trigonal Al8Zr3Y (space group P3m1) by AM05 → V/N 18 Å³ per atom
β-Ga2O3 (space group C2/m), (010) plane strained biaxially by -1.5% by GFN1-xTB (tight binding) → E_strain 3.924 meV atom⁻¹, ⟨σ∥⟩ (tension positive) -3.839 GPa